First-principles data

CH3OH* → CH3* + OH* on the Ru(0001) surface with 1.3 (Cp) nm⁻² preadsorbed, in-plane cell area 1.59 nm² / rev-vdW-DF2 (remark: this method missed its lab check on clean surfaces' barriers; a structure isn't fully relaxed; a lower path, on which other bonds change too, may exist; the clean surface's cell may differ in width) / transition-state destabilization relative to the clean surface, both energies referenced to the gas (positive = less stable) -0.06 eV
HCOOH(ads) → COOH(ads) + H(ads) on Ir(111) at a Cl precoverage of 7.8 nm⁻², in-plane cell area 1.03 nm² / rev-vdW-DF2 (remark: this method missed its lab check on clean surfaces' barriers; the layer rearranges into a higher form than its reference, and a lower one may exist; the search may have missed a lower arrangement of the layer; it binds differently on the clean surface) / transition-state destabilization relative to the clean surface, both energies referenced to the gas (positive = less stable) 0.42 eV
formation of 2 OH* from H2O2* on Rh(111) at a precoverage of 3.0 PF3 nm⁻², in-plane cell area 1.01 nm² / rev-vdW-DF2 (remark: this method missed its lab check on clean surfaces' barriers; the clean surface's value is doubtful) / transition-state destabilization relative to the clean surface, both energies referenced to the gas (positive = less stable) 0.01 eV
the reaction RhCl3* → RhCl2* + Cl* on Si-terminated MnP-type RhSi(011) (axes b < a < c) precovered with 20.2 Rh per nm², 1.58 nm² cell / rev-vdW-DF2 (remark: this method missed its lab check on clean surfaces' barriers; the saddle is mainly another motion than the bond's breaking; the clean surface's value is doubtful) / transition-state destabilization relative to the clean surface, both energies referenced to the gas (positive = less stable) -1.61 eV
dissociation of adsorbed Al(CH3)2Cl into adsorbed Al(CH3)Cl and CH3 on mixed Al/Ir-terminated IrAl(110) precovered with 3.9 aluminum atoms per nm², in-plane cell area 1.02 nm² / rev-vdW-DF2 (remark: this method missed its lab check on clean surfaces' barriers; the saddle is mainly another motion than the bond's breaking; the clean surface's value is doubtful; further bonds break past the saddle) / transition-state destabilization relative to the clean surface, both energies referenced to the gas (positive = less stable) 0.61 eV
dissociation of adsorbed SiHCl3 into adsorbed SiHCl2 and adsorbed Cl on the Si-terminated (011) surface of PtSi (b < a < c setting) precovered with 5.1 F per nm², in-plane cell area 1.58 nm² / RPBE//rev-vdW-DF2 (remark: the clean surface's value is doubtful) / transition-state destabilization relative to the clean surface, both energies referenced to the gas (positive = less stable) 1.93 eV
SiHCl3* → SiHCl2* + Cl* on the Si-terminated tetragonal MoSi2(112) surface with 4.0 PF3/nm² preadsorbed, in-plane cell area 1.24 nm² / r²SCAN+rVV10//rev-vdW-DF2 (remark: the same calculation in rev-vdW-DF2 missed its lab check on clean surfaces' barriers; the layer has a lower arrangement that the search missed; the search may have missed a lower arrangement of the layer; only an estimate, as no saddle converged; it binds differently on the clean surface) / transition-state destabilization relative to the clean surface, both energies referenced to the gas (positive = less stable) -0.07 eV
HCOOH(ads) → HCO(ads) + OH(ads) on EtCp-precovered Mo(110) (2.3 (EtCp) per nm²), in-plane cell area 1.75 nm² / rev-vdW-DF2 (remark: this method missed its lab check on clean surfaces' barriers; the clean surface's cell may differ in width) / transition-state destabilization relative to the clean surface, both energies referenced to the gas (positive = less stable) 0.32 eV
surface reaction TiBr4* → TiBr3* + Br* on aluminum-terminated Al3Ti(110) precovered with 5.7 C2H5/nm², in-plane cell area 1.4 nm² / optB88-vdW//rev-vdW-DF2 (remark: the same calculation in rev-vdW-DF2 missed its lab check on clean surfaces' barriers; the barrier may be too high, as the path starts above the reactants' lowest state; the program warned about an electronic state; the layer rearranges into a higher form than its reference, and a lower one may exist; only an estimate, as no saddle converged; it binds differently on the clean surface; the clean surface's value is doubtful) / transition-state destabilization relative to the clean surface, both energies referenced to the gas (positive = less stable) 2.66 eV
SiH3Cl* → SiH2Cl* + H* on Ni/Si-terminated NiSi(111) with 1.9 acac per nm², 1.54 nm² cell, acac: acetylacetonate / RPBE//rev-vdW-DF2 (remark: getting through the layer probably has a higher barrier; the clean surface's cell may differ in width; the clean surface's value is doubtful; it binds differently on the clean surface) / transition-state destabilization relative to the clean surface, both energies referenced to the gas (positive = less stable) 0.05 eV
reaction Ti(N(CH3)2)2Cl2* → Ti(N(CH3)2)Cl2* + N(CH3)2* on Si-terminated C54-TiSi2(111) precovered with 5.1 I per nm², in-plane cell area 1.36 nm² / rev-vdW-DF2 (remark: this method missed its lab check on clean surfaces' barriers; the surface itself rearranges; only an estimate, as no saddle converged; it binds differently on the clean surface) / transition-state destabilization relative to the clean surface, both energies referenced to the gas (positive = less stable) 1.66 eV
the reaction Al(CH3)3* → Al(CH3)2* + CH3* on Al-terminated RuAl(100) precovered with 1.9 chd per nm², 1.61 nm² cell, chd: 1,3-cyclohexadiene / RPBE//rev-vdW-DF2 (remark: the clean surface's cell may differ in width) / transition-state destabilization relative to the clean surface, both energies referenced to the gas (positive = less stable) 0.30 eV